First-principles data

At the DFT (PBEsol) level, rhombohedral ordered Cd₀.₄Zn₀.₆S₀.₈Te₀.₂ [R3m, #160] (on the lattice of Mg2Zn3S4Te) shows a reflectance (589 nm) of 24.42 %, a refractive index n (λ = 589 nm) of 2.944, an absorption index k at 589 nm of 0.158, a refractive index n (λ = 193 nm) of 1.905 and an absorption index k at 193 nm of 2.005. According to WC, trigonal CsInBiH [P3m1, #156] has a reflectance (589 nm) of 38.46 %, a refractive index n (λ = 589 nm) of 3.683, an absorption index k at 589 nm of 1.416, a refractive index n (λ = 193 nm) of 0.732 and an absorption index k at 193 nm of 1.242. According to DFT (r2SCAN), NaGaTe2 [R-3m] has a reflectance (589 nm) of 37.22 %, a refractive index n (λ = 589 nm) of 3.970, an absorption index k at 589 nm of 0.771, a refractive index n (λ = 193 nm) of 1.181 and an absorption index k at 193 nm of 2.136. According to HSE06+BSE, CdHfN2 [I41/amd] (on the lattice of ZnHfN2) has a reflectance (589 nm) of 25.57 % and a refractive index n (λ = 589 nm) of 3.046. According to mBEEF, trigonal Ga₂B₂N₃As [P3m1, #156] (at 6 GPa) has a reflectance (589 nm) of 68.73 %, a refractive index n (λ = 589 nm) of 0.981, an absorption index k at 589 nm of 2.937, a refractive index n (λ = 193 nm) of 1.403 and an absorption index k at 193 nm of 1.843. According to DFT (PBEsol), tetragonal BeAu₂F₄ [I4̄2m, #121] (on the lattice of BeAg2F4) has a reflectance (589 nm) of 12.96 %, a refractive index n (λ = 589 nm) of 2.058, an absorption index k at 589 nm of 0.327, a refractive index n (λ = 193 nm) of 1.699 and an absorption index k at 193 nm of 0.635. At the rev-vdW-DF2 level, monoclinic AuNbS₃ [P2₁/m, #11] shows a reflectance (589 nm) of 33.99 %, a refractive index n (λ = 589 nm) of 3.275, an absorption index k at 589 nm of 1.253, a refractive index n (λ = 193 nm) of 1.442 and an absorption index k at 193 nm of 1.935. At the DFT (r2SCAN) level, hexagonal ScAl₂C₆ [P6/mmm, #191] (on the lattice of ScAl2B6) shows a reflectance (589 nm) of 68.46 %, a refractive index n (λ = 589 nm) of 3.012, an absorption index k at 589 nm of 4.702, a refractive index n (λ = 193 nm) of 1.420 and an absorption index k at 193 nm of 2.136. At the DFT (PBEsol) level, cubic Ba₂CoSeO₆ [Fm3̄m, #225] shows a reflectance (589 nm) of 37.61 %, a refractive index n (λ = 589 nm) of 1.669, an absorption index k at 589 nm of 1.891, a refractive index n (λ = 193 nm) of 1.896 and an absorption index k at 193 nm of 0.599. According to rev-vdW-DF2, rhombohedral Sn₃S₂SeTe₃ [R3, #146] has a reflectance (589 nm) of 36.37 %, a refractive index n (λ = 589 nm) of 2.184, an absorption index k at 589 nm of 1.895, a refractive index n (λ = 193 nm) of 1.001 and an absorption index k at 193 nm of 2.078. According to MVS, Hf6PtAl2 [P-62m] (+1.6% uniaxial strain along [1-100]) has a reflectance (589 nm) of 48.26 %, a refractive index n (λ = 589 nm) of 3.565, an absorption index k at 589 nm of 2.593, a refractive index n (λ = 193 nm) of 1.653 and an absorption index k at 193 nm of 1.928. According to DFT (r2SCAN), monoclinic ordered Cu₂GeSe₁.₅S₁.₅ [Pm, #6] has a reflectance (589 nm) of 9.343 %, a refractive index n (λ = 589 nm) of 1.117, an absorption index k at 589 nm of 0.668, a refractive index n (λ = 193 nm) of 2.160 and an absorption index k at 193 nm of 1.464. According to rev-vdW-DF2, monoclinic HfZrTiVS₈ [P2/m, #10] (on the lattice of HfZrTiSnS8) has a reflectance (589 nm) of 40.99 %, a refractive index n (λ = 589 nm) of 3.053, an absorption index k at 589 nm of 2.066, a refractive index n (λ = 193 nm) of 1.574 and an absorption index k at 193 nm of 1.699. At the r²SCAN+rVV10 level, TaNbS4 [P2/m] (remark: doubtful: the result may have an error that comes from the set-up or the analysis) shows a reflectance (589 nm) of 31.49 %, a refractive index n (λ = 589 nm) of 1.574 and an absorption index k at 589 nm of 1.601. According to DFT (PBEsol), Bi₂Ir₂O₇ pyrochlore (+1.5% biaxial strain in the (111) plane, other dimensions held) has a reflectance (589 nm) of 19.17 %, a refractive index n (λ = 589 nm) of 2.497, an absorption index k at 589 nm of 0.358, a refractive index n (λ = 193 nm) of 1.690 and an absorption index k at 193 nm of 1.624. According to EV93, hexagonal Fe₆GaGe [P6̄m2, #187] has a reflectance (589 nm) of 59.39 %, a refractive index n (λ = 589 nm) of 3.022, an absorption index k at 589 nm of 3.686, a refractive index n (λ = 193 nm) of 1.834 and an absorption index k at 193 nm of 2.282. According to WC, monoclinic ordered Y₂Sn₀.₅Ge₀.₅Se [P2/m, #10] has a reflectance (589 nm) of 41.07 %, a refractive index n (λ = 589 nm) of 3.000, an absorption index k at 589 nm of 2.088, a refractive index n (λ = 193 nm) of 1.555 and an absorption index k at 193 nm of 2.061. According to DFT (PBEsol), hexagonal Hf₄Si₂AsS [P6̄m2, #187] has a reflectance (589 nm) of 46.67 %, a refractive index n (λ = 193 nm) of 1.578 and an absorption index k at 193 nm of 2.290. At the DFT (r2SCAN) level, tetragonal Mg₂Zr₂PdPtIn₂ [P4̄m2, #115] shows a reflectance (589 nm) of 44.69 %, a refractive index n (λ = 589 nm) of 2.643, an absorption index k at 589 nm of 2.417, a refractive index n (λ = 193 nm) of 1.561 and an absorption index k at 193 nm of 2.252. According to DFT (PBEsol), FeTi2Si2 [C2/m] (-3% biaxial strain in the (001) plane) has a reflectance (589 nm) of 51.58 %, a refractive index n (λ = 589 nm) of 3.059, a refractive index n (λ = 193 nm) of 2.037 and an absorption index k at 193 nm of 2.049. According to TASK, orthorhombic ordered PbGe₀.₇₅Sn₀.₂₅ [Cmm2, #35] has a reflectance (589 nm) of 37.49 %, a refractive index n (λ = 589 nm) of 3.149, an absorption index k at 589 nm of 1.714, a refractive index n (λ = 193 nm) of 0.867 and an absorption index k at 193 nm of 2.073. According to DFT (r2SCAN), tetragonal Hf₂RhAu₃ [P4mm, #99] has a reflectance (589 nm) of 44.31 %, a refractive index n (λ = 589 nm) of 4.055, an absorption index k at 589 nm of 1.889 and an absorption index k at 193 nm of 2.506. At the DFT (r2SCAN) level, hexagonal ScAl₂P₆ [P6/mmm, #191] shows a reflectance (589 nm) of 53.68 %, a refractive index n (λ = 589 nm) of 3.947, an absorption index k at 589 nm of 3.100, a refractive index n (λ = 193 nm) of 1.123 and an absorption index k at 193 nm of 2.345. According to DFT (PBEsol), tetragonal TiNi₄Al₅ [P4/mmm, #123] (+2% biaxial strain in the (001) plane) has a reflectance (589 nm) of 49.45 %, a refractive index n (λ = 589 nm) of 2.436, an absorption index k at 589 nm of 2.733, a refractive index n (λ = 193 nm) of 1.595 and an absorption index k at 193 nm of 2.334. At the DFT (PBEsol) level, trigonal CrSn₄C₅ [P3m1, #156] shows a reflectance (589 nm) of 34.34 %, a refractive index n (λ = 589 nm) of 3.743, an absorption index k at 589 nm of 0.553, a refractive index n (λ = 193 nm) of 2.014 and an absorption index k at 193 nm of 2.384. At the DFT (PBEsol) level, hexagonal CdMoN₂ [P6₃mc, #186] shows a reflectance (589 nm) of 38.91 %, a refractive index n (λ = 589 nm) of 3.603, an absorption index k at 589 nm of 1.551, a refractive index n (λ = 193 nm) of 1.958 and an absorption index k at 193 nm of 2.437. According to DFT (PBEsol), trigonal In₄Al₂NAs₅ [P3m1, #156] (at 1.5 GPa) has a reflectance (589 nm) of 34.95 %, a refractive index n (λ = 589 nm) of 3.824, an absorption index k at 589 nm of 0.492, a refractive index n (λ = 193 nm) of 1.267 and an absorption index k at 193 nm of 2.380. As measured, unstrained CuInS2 (chalcopyrite, I-42d) has a refractive index of 2.6. At the r²SCAN0 level, CuAu-ordered CuInS₂ [P4̄m2, #115] (-0.5% uniaxial strain along [110]) shows a reflectance (589 nm) of 22.74 %, a refractive index n (λ = 589 nm) of 2.823, an absorption index k at 589 nm of 0.021, a refractive index n (λ = 193 nm) of 2.955 and an absorption index k at 193 nm of 1.311. At the DFT (PBEsol) level, cubic AuGeSb [F4̄3m, #216] (+2% uniaxial strain along [110]) shows a reflectance (589 nm) of 66.84 %, a refractive index n (λ = 589 nm) of 2.949, an absorption index k at 589 nm of 4.470, a refractive index n (λ = 193 nm) of 0.791 and an absorption index k at 193 nm of 2.263. At the rev-vdW-DF2 level, orthorhombic Cu₂Se₃ [Cmcm, #63] shows a reflectance (589 nm) of 40.92 %, a refractive index n (λ = 589 nm) of 2.075, an absorption index k at 589 nm of 2.143, a refractive index n (λ = 193 nm) of 1.752 and an absorption index k at 193 nm of 1.758. According to SCAN+rVV10, tetragonal Ti₂VSi₂ [P4/mbm, #127] has a reflectance (589 nm) of 50.59 %, a refractive index n (λ = 589 nm) of 3.284, an absorption index k at 589 nm of 2.869, a refractive index n (λ = 193 nm) of 2.112 and an absorption index k at 193 nm of 2.225. According to DFT (r2SCAN), monoclinic Pt₂Cu₃Au₃ [Pm, #6] (Pm order with 33% unlike pairs) has a reflectance (589 nm) of 67.23 %, a refractive index n (λ = 589 nm) of 1.825, an absorption index k at 589 nm of 3.781 and an absorption index k at 193 nm of 1.587.